Simulation summary

Compound, System, Method, Remark, "Segregation energy (mid-slab reference, negative values favourable) [eV per N]"
free-standing (001) slab of monoclinic (P21/c) HfO2 with 6 cation layers, "2×1 cell, bare, doped with 2 N for O and 1 O vacancy per 53 Å² cell, dopants in the outermost cation layer", PBEsol on r2SCAN+rVV10 geometries, the same calculation in r2SCAN+rVV10 missed its lab check, -0.734